Calculated properties

MoSeTe, neutral vacancy on the Te sublattice (VTe) (site 2 of 2) in a sheet, 36-atom simulation cell, with respect to the elemental phases / r2SCAN+D3(BJ)-ATM (remark: doubtful: it includes the strain energy of another functional's geometry) / formation energy 1.79 eV
Zn3Cd2MgO6 (P31m) / WC / mean electron effective mass 0.12 m_e
Ag3Mg, (100) surface slab, ≈8-Å-thick layer / DFT (LDA) / calculated band gap 0.00 eV
Ga3PAsSb (P3m1) / DFT-PBEsol / lattice constant a 4.056 Å / lattice constant c 9.969 Å
Al2InAs2Sb (Imm2), (100) slab, 6.3 Å thick film / DFT-PBEsol (remark: doubtful: the gap is so narrow that the bands may be crossed or inverted) / calculated smallest direct gap 0.587 eV
ordered Sc0.5Al0.5N (Pmmn) / DFT-PBEsol / volume 9.8 Å³/atom
GeSi2 (C2/m), neutral vacancy on the Si sublattice (VSi) (site 4 of 4), Si-rich case, periodic cell with 36 atoms / DFT-PBE / formation energy 3.07 eV
ordered PbS0.5Se0.5 (P4/nmm), (100) slab, 4.2 Å thick film / DFT-r2SCAN / surface energy 0.21 J/m2